| compound | theory | bond dissociation enthalpy at 298 K [kJ/mol] |
|---|---|---|
| gas-phase reaction GeH2I2 → GeHI2 + H | ωB97M(2)//PBE0-D3(BJ) | 323.7 |